{"formula": "the reaction Al(acac)(CH3)2* → Al(acac)(CH3)* + CH3* on Ru(10-11)", "case": "acac: acetylacetonate", "xc": "harmonic transition-state theory on optB88-vdW//rev-vdW-DF2", "remark": "the same calculation in rev-vdW-DF2 missed its lab check on barriers", "log10 k_fwd (s⁻¹) at 200 °C": 11.8, "log10 k_fwd (s⁻¹) at 300 °C": 11.9, "log10 k_fwd (s⁻¹) at 400 °C": 12.1, "300 °C reverse rate constant per site at unit coverages, log10(k/s⁻¹)": 6.3, "log10 of the reaction probability per incident gas molecule at 300 °C": 0.0}
{"formula": "the reaction Ta(CH3O)4(NH2)* → Ta(CH3O)4(NH)* + H* on N-terminated ε-TaN(10-11)", "xc": "harmonic transition-state theory on r2SCAN+rVV10//rev-vdW-DF2", "remark": "the same calculation in rev-vdW-DF2 missed its lab check on barriers; a bond is so stretched that an adsorbate may be little more than its pieces", "log10 k_fwd (s⁻¹) at 200 °C": 2.4, "log10 k_fwd (s⁻¹) at 300 °C": 4.4, "log10 k_fwd (s⁻¹) at 400 °C": 5.8}
{"formula": "reaction Hf(N(CH3)2)3(NH2)* → Hf(HN(CH3)2)(N(CH3)2)2(NH)* on Hf/N-terminated HfN(100)", "xc": "harmonic transition-state theory on rev-vdW-DF2", "remark": "this method missed its lab check on barriers", "log10 k_fwd (s⁻¹) at 200 °C": -1.3, "log10 k_fwd (s⁻¹) at 300 °C": 1.3, "log10 k_fwd (s⁻¹) at 400 °C": 3.1, "decadic logarithm of the backward rate coefficient in s⁻¹ at 300 °C": 5.3}
{"formula": "CH₃C(CH₂)NCH* dissociation to CH₂C(CH₂)NCH* and H* on NiSi(010) with mixed Ni/Si termination (indexed with b < a < c)", "xc": "harmonic transition-state theory on r2SCAN+rVV10//rev-vdW-DF2", "remark": "the same calculation in rev-vdW-DF2 missed its lab check on barriers", "log10 k_fwd (s⁻¹) at 200 °C": 3.3, "log10 k_fwd (s⁻¹) at 300 °C": 4.9, "log10 k_fwd (s⁻¹) at 400 °C": 6.1, "300 °C reverse rate constant per site at unit coverages, log10(k/s⁻¹)": 4.6}
{"formula": "reaction AlCl3* → AlCl2* + Cl* on Al-terminated θ-CuAl2(001) precovered with 1.1 iPr-amd per nm²", "case": "1.83 nm² cell, iPr-amd: N,N'-diisopropylacetamidinate", "xc": "harmonic transition-state theory on RPBE//rev-vdW-DF2", "remark": "may be too fast, as any rise to the separated fragments isn't counted", "log10 k_fwd (s⁻¹) at 200 °C": 9.8, "log10 k_fwd (s⁻¹) at 300 °C": 10.3, "log10 k_fwd (s⁻¹) at 400 °C": 10.7, "log10 γ (reaction probability per gas-phase collision with the surface, no blocking by the layer, 300 °C)": 0.0}
{"formula": "HCOOH(ads) → HCOO(ads) + H(ads) on Mo(321) at a Br precoverage of 6.3 nm⁻²", "case": "surface cell area 1.11 nm²", "xc": "harmonic transition-state theory on optB88-vdW//rev-vdW-DF2", "remark": "the same calculation in rev-vdW-DF2 missed its lab check on clean surfaces' barriers", "log10 k_fwd (s⁻¹) at 200 °C": 11.8, "log10 k_fwd (s⁻¹) at 300 °C": 12.1, "log10 k_fwd (s⁻¹) at 400 °C": 12.4, "300 °C reverse rate constant per site at unit coverages, log10(k/s⁻¹)": 1.2}
{"formula": "reaction Ir(MeCp)(cod)* → Ir(cyclo[CCH2CH2CHCHCH2CH2CH])(MeCp)* + H* on Ir(111) precovered with 7.4 O per nm²", "case": "1.61 nm² cell, cod: 1,5-cyclooctadiene", "xc": "harmonic transition-state theory on optB88-vdW//rev-vdW-DF2", "remark": "the same calculation in rev-vdW-DF2 missed its lab check on clean surfaces' barriers; includes a transfer of charge that depends on the cell, and is probably overstated; may be too fast, as any rise to the separated fragments isn't counted", "log10 k_fwd (s⁻¹) at 200 °C": -0.9, "log10 k_fwd (s⁻¹) at 300 °C": 1.5, "log10 k_fwd (s⁻¹) at 400 °C": 3.2}
{"formula": "Ni(CH₂CHCH)(a) → Ni(a) + CH₂CHCH(a) on the NiAl(100) surface terminated by Al", "xc": "harmonic transition-state theory on optB88-vdW//rev-vdW-DF2", "remark": "the same calculation in rev-vdW-DF2 missed its lab check on barriers", "log10 k_fwd (s⁻¹) at 200 °C": 9.4, "log10 k_fwd (s⁻¹) at 300 °C": 10.0, "log10 k_fwd (s⁻¹) at 400 °C": 10.5, "300 °C reverse rate constant per site at unit coverages, log10(k/s⁻¹)": 8.6}
{"formula": "the reaction H2O2* → OOH* + H* on Rh(111) precovered with 6.0 Cl per nm²", "case": "1.01 nm² cell", "xc": "harmonic transition-state theory on rev-vdW-DF2", "remark": "this method missed its lab check on clean surfaces' barriers; an adsorbed state may be short-lived", "log10 k_fwd (s⁻¹) at 200 °C": 6.7, "log10 k_fwd (s⁻¹) at 300 °C": 7.7, "log10 k_fwd (s⁻¹) at 400 °C": 8.4, "300 °C reverse rate constant per site at unit coverages, log10(k/s⁻¹)": 10.6}
{"formula": "CHCHC(a) → CHC(a) + CH(a) at the Al-terminated Ni₂Al₃(101̄1) surface", "xc": "harmonic transition-state theory on optB88-vdW//rev-vdW-DF2", "remark": "the same calculation in rev-vdW-DF2 missed its lab check on barriers; a much lower path may exist", "log10 k_fwd (s⁻¹) at 200 °C": -2.6, "log10 k_fwd (s⁻¹) at 300 °C": 0.1, "log10 k_fwd (s⁻¹) at 400 °C": 2.0, "300 °C reverse rate constant per site at unit coverages, log10(k/s⁻¹)": -3.6}
{"formula": "reaction Al(CH3)* → Al* + CH3* on Al/Rh-terminated RhAl(110) precovered with 15.8 Al per nm²", "case": "surface cell area 1.01 nm²", "xc": "harmonic transition-state theory on optB88-vdW//rev-vdW-DF2", "remark": "the same calculation in rev-vdW-DF2 missed its lab check on clean surfaces' barriers; the surface itself rearranges", "log10 k_fwd (s⁻¹) at 200 °C": 2.8, "log10 k_fwd (s⁻¹) at 300 °C": 4.4, "log10 k_fwd (s⁻¹) at 400 °C": 5.5, "300 °C reverse rate constant per site at unit coverages, log10(k/s⁻¹)": 6.2}
{"formula": "Ni(CO)₄* → Ni(CO)₃* + CO* on NiSi₂(111) with Si termination and a N(CH₃)₂ precoverage of 2.6 per nm²", "case": "surface cell area 1.15 nm²", "xc": "harmonic transition-state theory on rev-vdW-DF2", "remark": "this method missed its lab check on clean surfaces' barriers; an adsorbed state may be short-lived; may be too fast, as any rise to the separated fragments isn't counted", "log10 k_fwd (s⁻¹) at 200 °C": 1.4, "log10 k_fwd (s⁻¹) at 300 °C": 3.0, "log10 k_fwd (s⁻¹) at 400 °C": 4.2}
{"formula": "reaction ZrCpCl* → Zr(Cp)* + Cl* on Si-terminated ZrSi2(021) (axes c < a < b)", "xc": "harmonic transition-state theory on rev-vdW-DF2", "remark": "this method missed its lab check on barriers", "log10 k_fwd (s⁻¹) at 200 °C": 5.6, "log10 k_fwd (s⁻¹) at 300 °C": 6.9, "log10 k_fwd (s⁻¹) at 400 °C": 7.8, "300 °C reverse rate constant per site at unit coverages, log10(k/s⁻¹)": 5.3}
{"formula": "cyclo[C(CH₃)CH(SiI₂)CHCHCH]* → cyclo[C(CH₃)CH(SiI)CHCHCH]* + I* on the Sc/Si-terminated ScSi(010) surface (axes c < a < b)", "xc": "harmonic transition-state theory on RPBE//rev-vdW-DF2", "log10 k_fwd (s⁻¹) at 200 °C": 11.2, "log10 k_fwd (s⁻¹) at 300 °C": 11.5, "log10 k_fwd (s⁻¹) at 400 °C": 11.8}
{"formula": "reaction SiH3CH3* → CH3* + SiH3* on Si-terminated CoSi2(111) precovered with 3.4 (EtCp) per nm²", "case": "surface cell area 1.49 nm²", "xc": "harmonic transition-state theory on r2SCAN+rVV10//rev-vdW-DF2", "remark": "the same calculation in rev-vdW-DF2 missed its lab check on clean surfaces' barriers; the layer has a lower arrangement that the search missed; only an estimate, as no saddle converged", "log10 k_fwd (s⁻¹) at 200 °C": -23.1, "log10 k_fwd (s⁻¹) at 300 °C": -17.0, "log10 k_fwd (s⁻¹) at 400 °C": -12.7, "log10 γ (reaction probability per gas-phase collision with the surface, no blocking by the layer, 300 °C)": -29.4}
{"formula": "Si₃H₈* → SiH₃SiH₂* + SiH₃* on CO-precovered (3.4 nm⁻²) Co/Si-terminated CoSi(100)", "case": "surface cell area 1.17 nm²", "xc": "harmonic transition-state theory on r2SCAN+rVV10//rev-vdW-DF2", "remark": "the same calculation in rev-vdW-DF2 missed its lab check on clean surfaces' barriers; it may split as it lands; the barrier may be too low, as DFT didn't follow the whole path; the slab's lower magnetic state isn't used", "log10 k_fwd (s⁻¹) at 200 °C": 5.0, "log10 k_fwd (s⁻¹) at 300 °C": 6.4, "log10 k_fwd (s⁻¹) at 400 °C": 7.4}